First-principles data

HSE run on cubic BN (boron nitride) in F4̄3m, carbon–carbon defect pair (C_B–C_B), charge -1, spin 1/2, about C1 symmetry, nucleus: B with 4 N at 1.55 to 1.59 Å, 2.61 Å from the atom with the most spin (remark: this charge is never the stable one; in a test radical the isotropic part was over 25% off the all-electron value) finished: a_iso(¹¹B) = 25.9 MHz, axial part b of the boron-11 hyperfine tensor (where A∥ = a + 2b) = 2.66 MHz